{"compound": "(0001) surface of β-Si3N4 with NH2 and NH coverages of 6.0 and 6.0 nm⁻²", "system": "C atom (bonded to 2 H, O and C; one of 4 alike) of intact adsorbed Hf(OEt)4, coverage 0.67 × 10¹⁴ cm⁻²", "method": "r²SCAN ΔSCF on r²SCAN+rVV10 geometries", "remark": "not checked against measurements", "core-level C 1s binding-energy shift (relative to C bonded to 2 H, O and C in gaseous Hf(OEt)4) [eV]": -1.46, "initial-state part of the C 1s shift (relative to C bonded to 2 H, O and C in gaseous Hf(OEt)4) [eV]": -0.47, "final-state (screening) part of the C 1s shift (relative to C bonded to 2 H, O and C in gaseous Hf(OEt)4) [eV]": -0.99}
{"compound": "Ir(111) surface with a 1/4 ML (2×2) oxygen overlayer in fcc hollow sites", "system": "C atom (bonded to O, and to Ir of the surface) of intact adsorbed Mo(CO)6, coverage 0.98 × 10¹⁴ cm⁻²", "method": "r²SCAN ΔSCF on r²SCAN+rVV10 geometries", "remark": "not checked against measurements; partly dissociated, with a bond stretched by over 18%; at best metastable, as a reacted form is lower; a bond of the surface opens", "chemical shift ΔEb of the C 1s photoelectron line after adding the work function of the surface without adsorbates, taking C attached to O and Mo in gas-phase Mo hexacarbonyl as zero [eV]": -1.53, "initial-state part of the C 1s shift (relative to C bonded to O and Mo in gaseous hexacarbonylmolybdenum, after adding the adsorbate-free surface's work function) [eV]": 1.37, "final-state (screening) part of the C 1s shift (relative to C bonded to O and Mo in gaseous hexacarbonylmolybdenum, after adding the adsorbate-free surface's work function) [eV]": -2.90}
{"compound": "α-cristobalite SiO2(101) with 4.9 single silanols per nm²", "system": "C atom (in C8H12HfNO2; bonded to 3 H and N; one of 2 alike) of the adsorbed product of the step O-Hf(C5H5)(NMe2)2* + HCOOH → O-Hf(C5H5)(NMe2)(O2CH)* + HNMe2 (earlier: HfCp(NMe2)3 binds at O-H and loses NMe2 as HNMe2), coverage 0.61 per nm²", "method": "PBEsol ΔSCF on r²SCAN+rVV10 geometries", "remark": "not checked against measurements; the product may have lower forms", "ΔBE(C 1s) vs. C bonded to 3 H and 1 N in HfCp(NMe2)3(g) [eV]": 0.11}
{"compound": "bare, unpassivated (0001) surface of the α polymorph of Al2O3", "system": "C atom (in C2H5Al; bonded to 3 H and C) of reacted AlEt3 (split into C2H5Al (on O) and 2 × C2H5 (on Al)), coverage 0.73 × 10¹⁴ cm⁻²", "method": "PBEsol ΔSCF on r²SCAN+rVV10 geometries", "remark": "not checked against measurements; other products may be lower", "C 1s binding energy shift relative to C bonded to 3 H and C in gas-phase AlEt3 [eV]": -1.42}
{"compound": "(2×2)-O/Ru(0001) (0.25 ML, hcp hollow)", "system": "C atom (in C3H7ClSi; bonded to 2 H and 2 C) of reacted Si(nPr)Cl3 (split into C3H7ClSi (on O and Ru) and 2 × Cl (on Ru)), coverage 0.99 × 10¹⁴ cm⁻²", "method": "r²SCAN ΔSCF on r²SCAN+rVV10 geometries", "remark": "not checked against measurements; other products may be lower", "core-level C 1s binding-energy shift (relative to C bonded to 2 H and 2 C in gaseous Si(nPr)Cl3, after adding the adsorbate-free surface's work function) [eV]": -1.47, "initial-state part of the C 1s shift (relative to C bonded to 2 H and 2 C in gaseous Si(nPr)Cl3, after adding the adsorbate-free surface's work function) [eV]": 0.06, "final-state (screening) part of the C 1s shift (relative to C bonded to 2 H and 2 C in gaseous Si(nPr)Cl3, after adding the adsorbate-free surface's work function) [eV]": -1.53}
{"compound": "Mo(110)-(2×1)-O (θ = 1/2, 3-fold hollow sites)", "system": "C atom (in C5MoO5; bonded to O and Mo; one of 3 alike) of reacted Mo(CO)6 (split into C5MoO5 (on Mo and O) and CO (on Mo)), coverage 0.89 × 10¹⁴ cm⁻²", "method": "RPBE ΔSCF on r²SCAN+rVV10 geometries", "remark": "not checked against measurements; other products may be lower", "chemical shift ΔEb of the C 1s photoelectron line after adding the work function of the surface without adsorbates, taking C attached to O and Mo in gas-phase Mo hexacarbonyl as zero [eV]": -2.36}
{"compound": "clean (111) surface of rhodium", "system": "C atom (bonded to O and 2 C, and to Rh of the surface; C-O 1.40 Å, C-C 1.44 to 1.51 Å, C-surface Rh 2.08 Å) of intact adsorbed hexafluoroacetylacetone (enol), coverage 1.01 × 10¹⁴ cm⁻²", "method": "PBEsol ΔSCF on r²SCAN+rVV10 geometries", "remark": "not checked against measurements", "core-level C 1s binding-energy shift (relative to C bonded to O and 2 C in gaseous Hhfac, 1.31, 1.36 and 1.52 Å from its heavy neighbours, after adding the adsorbate-free surface's work function) [eV]": -2.95}
{"compound": "hydroxylated (111) surface of bixbyite-type Y2O3 with a bridging OH coverage of 3.1 nm⁻²", "system": "C atom (in C6H6N; bonded to H and 2 C; C-C 1.38 to 1.40 Å; one of 2 alike) of the adsorbed product of the step OH* + aniline → NHPh* + H2O, coverage 0.52 × 10¹⁴ cm⁻²", "method": "HSE06 ΔSCF on r²SCAN+rVV10 geometries", "remark": "not checked against measurements; the product may have lower forms", "core-level C 1s binding-energy shift (relative to C bonded to H and 2 C in gaseous aniline, 1.39 and 1.40 Å from its heavy neighbours) [eV]": -0.85}